Computed values

According to PBEsol on r2SCAN+rVV10 geometries, a free-standing (211) film of 5 cation layers cut from antipolar orthorhombic (Pbca) ZrO2 (indexed on a 10.1 × 5.3 × 5.1 Å cell, at -3% biaxial strain, bare) (remark: not checked against measurements) has a specific surface energy (mean of both faces, relative to the equally strained crystal) of 1.01 J/m2, an energy above the unstrained bulk P21/c phase of 378.1 meV per cation, an E_rel of the parent bulk at equal strain (ref. unstrained bulk m-phase, P21/c) of 106.9 meV per cation and an absolute difference in E_vac between the top and bottom surfaces of 0.00 eV.
According to harmonic transition-state theory on RPBE//rev-vdW-DF2, the reaction N2O* → N2* + O* on Mo(110) precovered with 2.7 CH2CHCH2 per nm² (1.12 nm² cell) has a log10(k_rev/s⁻¹) at 300 °C, per site at unit coverages of -13.9 and a log10 of the reactive sticking coefficient at 300 °C, neglecting site blocking by the layer of 0.0.
At the HSE06 ΔSCF on r2SCAN+rVV10 geometries level, an O atom (in ClHO2V; bonded to H and V; accepting an H bond from O, donating an H bond to O) of the adsorbed product of the step O-VOCl2* + H2O → O-VOCl(OH)* + HCl (earlier: VOCl3 binds at O-H and loses Cl as HCl) on (101) surface of α-cristobalite SiO2 with a single-silanol density of 4.9 nm⁻² (0.61 nm⁻² coverage) (remark: its lab check passed, but had no case like this; the product may have lower forms) shows an O 1s binding energy (referenced to the vacuum level of the adsorbate-free surface, calibrated to one measured line) of 537.83 eV and a binding energy offset of the oxygen 1s photoemission peak from the substrate's own peak of -0.12 eV.
At the optB88-vdW//rev-vdW-DF2 level, RhCl(PF3)2(ads) → Rh(PF3)2(ads) + Cl(ads) on Rh(211) at a B precoverage of 11.2 nm⁻² (1.78 nm² surface supercell) (remark: the same calculation in rev-vdW-DF2 missed its lab check on clean surfaces' barriers; the surface itself rearranges; only an estimate, as no saddle converged) shows an E_TS − E(gas-phase reactant) of -3.79 eV.
At the r2SCAN+rVV10 level, a shorted capacitor of polar (Pca21) Hf0.5Zr0.5O2 (001) between W(110) electrodes (8 cation planes thick, ordered alloy, bcc W strained to fit the film, abrupt single-domain model, polarization counted from cubic fluorite, with Mo in place of all the outermost cations and 1 O added for each outermost cation at its top interface, polarized away from the top interface) (remark: not checked against measurements; sensitive to spin) shows an electric displacement at the centre of the film of 52.7 μC/cm2.
According to transition-state theory with Eckart tunneling on CCSD(T)//ωB97X-D3(BJ), the insertion reaction CrO2Cl2 + SiF2 → CrO2(SiClF2)Cl in the gas phase (remark: the same calculation in ωB97M-V missed its lab check on rates; may be far slower at low pressure; its basis overbinds saddles with such heavy atoms, so the barrier is probably too low) has a log10 rate constant (cm3 molecule-1 s-1, 100 °C, high-P limit) of -16.5, a log10 rate constant (cm3 molecule-1 s-1, 200 °C, high-P limit) of -16.0, a log10 rate constant (cm3 molecule-1 s-1, 300 °C, high-P limit) of -15.7 and a log10 rate constant (cm3 molecule-1 s-1, 400 °C, high-P limit) of -15.4.
According to r²SCAN, substitutional Pd on the Ge site at a perfect screw dislocation in Ge [Fd-3m, cubic] (Burgers vector 1/2⟨110⟩, line along ⟨110⟩, core structure: glide set, reconstructed with a double period, one defect per 16.1 Å of line) (remark: not checked against measurements) has a bulk defect level (+1/0) above E_v of 0.03 eV and a bulk defect level (0/-1) above E_v of 0.31 eV.
At the harmonic transition-state theory on RPBE//rev-vdW-DF2 level, the reaction SiH2N(CH3)2* → N(CH3)2* + SiH2* on Mo/Si-terminated tetragonal MoSi2(110) shows a base-10 logarithm of the forward reaction rate constant in s⁻¹ at 200 °C of 6.8, a base-10 logarithm of the forward reaction rate constant in s⁻¹ at 300 °C of 7.8, a base-10 logarithm of the forward reaction rate constant in s⁻¹ at 400 °C of 8.5 and a log10(k_rev/s⁻¹) at 300 °C, per site at unit coverages of 5.5.
At the HSE06-D3(BJ)//r2SCAN+rVV10 level, the ligand transfer F* + Zn(C2H5)2 → C2H5* + ZnF(C2H5), which hands C2H5 to a top Zn atom (originally bonded to 4 F and 1 O) on fluorinated wurtzite ZnO (10-10) surface with an F coverage of 11.9 nm⁻² (surface unit cell of 1.34 nm²) (remark: not checked against measurements; the surface is metastable, as it has a lower form) shows an energy of the most stable bound state found, relative to the separated reactants of -1.22 eV.
At the r²SCAN level, the recoil ejection of AlCl from the surface of clean Al(100) + 6.3 Cl/nm² (kick along the outward normal to the group fragment of 1 Al and 1 Cl as a whole with ligands that it shared with its neighbours, which has 7 Al-Al and 1 Cl-Al bonds to the surface and whose Al lies 5.03 Å below the highest atom, 1.27 nm² cell at 0 K) shows a mean length of its Al-Al bonds to the surface before the kick of 2.84 angstrom, a bond length d_Cl–Al to the substrate before the impulse of 2.22 angstrom, an intragroup Al-Cl bond length before the kick of 2.61 angstrom, a net charge of the group from Bader analysis before the impulse of -0.51 e, a net Bader charge of the kicked aluminum atom prior to recoil of 0.35 e and an average Bader charge on the bonded Al neighbours prior to recoil of 0.21 e.
According to r2SCAN+rVV10, the reaction MgCp2 → Mg(C5H5)* + C5H5* (dissociative adsorption) on bare TiN(100) (1.16 nm² cell) (remark: this method missed its lab check on barriers; a higher saddle may lie on the way; a lower path may exist; a structure isn't fully relaxed; the saddle covers only a later part of the step; the saddle covers only part of the step; the saddle may be that of another motion) has an E_a,rev of 0.45 eV.
According to RPBE at r2SCAN's lattice, Ge-site B adjacent to Ge-site P in zinc-blende Si0.5Ge0.5 (an ordered alloy, charge 0, Cs symmetry, local vibrational mode: the 2nd highest of 10) has a harmonic wavenumber for a supercell of 64 lattice sites with single-k-point sampling of 610 1/cm.
At the rev-vdW-DF2 level, Al(hfac)Cl2 adsorbed on Al/Cu-terminated η2-CuAl(001) (axes b < c < a) (hfac: hexafluoroacetylacetonate) (remark: this method missed its lab check) shows an adsorption energy, with more negative values meaning stronger binding of -3.14 eV and a ΔE_f relative to Al(s), HCl(g), H2O(g), CH4(g), HF(g) and H2(g) of 2.65 eV.
According to PBEsol on r2SCAN geometries, Sn diffusing by the vacancy mechanism in NbAl3 [I4/mmm, tetragonal] (occupying the Al lattice site, associated with a missing Al atom) (remark: not checked against measurements; activation energies built on it missed their lab check) has a migration energy in the (001) plane of 0.95 eV, an upper-bound activation energy for migration in three dimensions of 1.66 eV and a highest transition-state energy among the impurity hops, referenced to the ground-state impurity–vacancy complex of 0.86 eV.
According to transition-state theory on RPBE//r2SCAN+rVV10, the ligand transfer O* + TaF5 → O-TaF4* + F*, which hands F to a top Hf atom (originally bonded to 6 O) on m-HfO2(-111), clean surface (surface unit cell of 1.31 nm²) (remark: not checked against measurements; a higher saddle may lie on the way) has a log10 k (k in s⁻¹) at 150 °C, starting from the adsorbed state of -1.0, a log10 k (k in s⁻¹) at 250 °C, starting from the adsorbed state of 1.4 and a log10 k (k in s⁻¹) at 350 °C, starting from the adsorbed state of 3.1.
At the HSE level, Fe on Ga's site next to interstitial N in wurtzite GaN [P63mc] (charge +1, spin 5/2, about C1 symmetry, nucleus: N with 1 N at 1.25 Å, 2 Ga at 2.01 to 2.09 Å and 1 Fe at 2.03 Å, part of the defect, 2.03 Å from the atom with the most spin) (remark: a state with opposed spins is lower; not HSE06's ground state) shows a ¹⁴N principal hyperfine coupling constant (smallest in magnitude) of 0.94 MHz, a ¹⁴N A-tensor eigenvalue of intermediate magnitude of -3.96 MHz, a ¹⁴N HFC tensor principal value of greatest magnitude of 10.0 MHz and a core polarisation term of the ¹⁴N isotropic HFCC of -1.07 MHz.
At the DD-RSH-CAM level, Se-site C in ordered ZnSe0.25S0.75 [P-43m, cubic] (ordered alloy) shows a ZPL energy for hole capture by the -2 charge state of 2.34 eV, a d_FC (hole capture, initial charge state -2) of 0.64 eV, an average phonon energy ⟨ħω⟩ for hole trapping at a defect of charge -2 of 31 meV, a lower limit of the Huang-Rhys parameter for hole capture at q = -2 of 20.9, a classical barrier for nonradiative hole capture in charge state -2 of 1.12 eV and a PL peak position for radiative hole capture by the -2 charge state of 1.70 eV.
According to HISS + transition-state theory with r2SCAN prefactors, V_O in a-Ga2O3 (180-atom model no. 4) (remark: a learned potential made the glass; not checked against measurements; corrected for the glass's own relaxation; a lower path may be missing) has an activation energy of the defect diffusion coefficient, charge +2, 100–400 °C of 1.66 eV and a log10 of the diffusion prefactor in cm²/s (charge +2, 100 to 400 °C) of -1.2.
According to DD-PBE0 on HSE06 geometries, Hf on Y's site next to interstitial H in cubic Y2O3 [Ia-3] (charge -1, spin 1/2, on the Y site with 6 O at a mean 2.28 Å, about C1 symmetry, nucleus: Y with 6 O at 2.24 to 2.39 Å, 3.81 Å from the atom with the most spin) has a spin density integrated over the atom's Voronoi cell of 0.131 electrons.
At the r²SCAN level, an O atom (bonded to 2 In and 2 Zn; 3.35 Å from the defect) at interstitial H (charge -1; as a hydroxyl; nearest metals Zn at 2.3 Å, Zn at 2.3 Å, Zn at 2.6 Å, Zn at 2.7 Å and In at 2.8 Å) in In-Ga-Zn oxide (amorphous, 1:3:6 metal atomic ratio) (remark: not checked against measurements; a learned potential made the glass; metals trap two of the electrons, and in HSE06 such forms are almost never as stable as charge +1; without the cell's charged background, about 0.2 eV higher per unit of positive charge; with the core hole its sign may differ) shows an initial-state O 1s binding energy relative to the average for oxygen in the defect-free film of -0.21 eV and an initial-state ΔBE(O 1s) vs. the same atom without the defect of -0.13 eV.
At the r²SCAN level, an N vacancy with added H and F near the interface of Si3N4 on the polar faces of GaN (1.4 Å into the GaN from interface 1, the Ga face, (0001), of GaN against Si3N4) (remark: one site in one model; not checked against measurements) shows a ΔE_pass vs. H2 and F2 molecules, Fermi level at the GaN midgap (exothermic < 0) of -4.05 eV and a passivation reaction energy (negative if exothermic) from HF (Fermi level at mid-gap of GaN) of -1.23 eV.
At the r2SCAN molecular dynamics level, the recoil ejection of Si from the surface of H-passivated Si(111) (initially one H per top-layer Si) with HF added at a coverage of 1.7 nm⁻² (kick along the outward normal to the Si atom and not to its ligands, which has 1 Si-Si, 2 Si-F and 1 Si-H bonds to the surface or its ligands and lies 0.65 Å below the highest atom, 1.15 nm² cell at 0 K) (remark: not checked against measurements; may be off, as the trajectory didn't conserve energy well) shows an estimated kinetic energy of outward center-of-mass motion of escaped SiHF2 for a recoil of 5.19 eV of 0.21 eV.
At the RPBE ΔSCF on r2SCAN+rVV10 geometries level, a surface Cu atom (bonded to 8 Cu, and to O of the adsorbate; 0.1 Å above the adsorbate-free surface's top heavy atom) beside intact adsorbed N2O on adsorbate-free Cu(100) (0.99 nm⁻² coverage) (remark: at best metastable, as a reacted form is lower) shows a Cu 2p3/2 core-level binding energy (CLBE, Fermi-level reference, aligned to one measured peak) of 932.32 eV and a binding energy offset of the copper 2p3/2 photoemission peak from the substrate's own peak of -0.49 eV.
According to HSE, a Si atom (bonded to 3 Si at 2.31 to 2.34 Å and 1 In at 2.52 Å; bonded to the added In; 5.2 Å into the Si from the interface) at In on Si's site with added H (charge 0; 3.2 Å into the Si from the interface) in a stack of Si(001) with an overlayer of SiO2 (remark: one small model of the interface) has a silicon partial atomic charge (IAO scheme, ground state) of -0.10 e.
At the rev-vdW-DF2 level, decomposition of AlI3* to AlI2* + I* on Al/Co-terminated CoAl(110) preloaded with 3.3 I/nm² (0.91 nm² surface supercell) shows a breaking Al-I bond distance at the TS of 3.74 angstrom, a rigid-slab imaginary frequency at the first-order saddle point, given as a positive number of 20 1/cm, a net Bader charge of the adsorbate at the transition state of 0.04 e and a ZPE difference between transition state and initial state of -0.01 eV.
According to RPBE//rev-vdW-DF2, atomic Cl adsorbed on Si-terminated MnP-type RhSi(011) (axes b < a < c) precovered with 8.8 Cl per nm² (1.58 nm² surface supercell) (remark: the same calculation in rev-vdW-DF2 missed its lab check on clean surfaces) has an adsorption energy, with more negative values meaning stronger binding of -1.83 eV and a change in adsorption energy relative to the clean surface (positive = weaker binding) of 1.47 eV.
At the r2SCAN+rVV10//rev-vdW-DF2 level, the reaction HI* → H* + I* on Ru(0001) precovered with 3.1 Me-amd per nm² (1.59 nm² cell, Me-amd: N,N'-dimethylacetamidinate) (remark: not checked against measurements) shows a reaction energy with each species adsorbed separately of -2.67 eV.
At the r²SCAN level, the C_2O≡Si• center near the SiO2/3C-SiC(001) interface (0.7 Å into the 3C-SiC from interface 1, total charge 0, reaction: Si• + H2 → Si-H + H) (remark: one path at one site in one model; the same calculation in HSE06 missed its lab check) shows an energy of the reaction-path starting point relative to the neutral dangling bond and H2 at infinite separation of 0.25 eV, an E_TS − E(DB⁰) − E(H2, gas) of 0.94 eV and a reaction energy from isolated reactants to isolated products of 0.89 eV.
At the ωB97M-V/SMD//B3LYP-D4 with no outer waters level, aqueous [TeO3]²⁻ (trigonal pyramidal, singlet) shows a highest occupied MO energy of -8.458 eV, a lowest unoccupied molecular orbital (LUMO) energy (state may be diffuse) of 1.069 eV, a solvation energy ΔE_solv in implicit solvent of -1015.0 kJ mol⁻¹ and a total dipole moment (COM origin) of 9.84 D.
According to rev-vdW-DF2, adsorbed Co(CO)3(NO) on CoSi(100) (mixed Co/Si termination, H precoverage 12.8 nm⁻²) (1.17 nm² surface supercell) (remark: this method missed its lab check on clean surfaces; the layer rearranges into a higher form than its reference, and a lower one may exist; an adsorbed state may be short-lived; it may split as it lands; a pose with a barely broken bond is lower) has a change in adsorption energy relative to the clean surface (positive = weaker binding) of 1.23 eV.
According to r²SCAN, Fe hopping between interstitial positions in ZrC [Fm-3m, cubic] has a Bader atomic charge of iron in the transition-state configuration of 0.17 e, a magnetic moment of Fe at the transition state of 1.82 Bohr magnetons, a transition-state relaxation volume of 17.4 Å^3, a nearest iron-carbon distance at the transition state of 1.84 angstrom and a nearest iron-zirconium distance at the transition state of 2.15 angstrom.
According to HSE, an adatom of Ti on free-standing monolayer WS2 (2H) under 2% biaxial tension (remark: such values missed their lab check) has a transition level ε(2+/+) measured from the VBM of 0.18 eV, a transition level ε(2+/+) measured down from the CBM of 1.70 eV, a Fermi-level position of the +2/+1 charge-state transition, with the vacuum level as zero of -5.85 eV, a transition level ε(+/0) measured from the VBM of 0.92 eV, a transition level ε(+/0) measured down from the CBM of 0.96 eV and a Fermi-level position of the +1/0 charge-state transition, with the vacuum level as zero of -5.11 eV.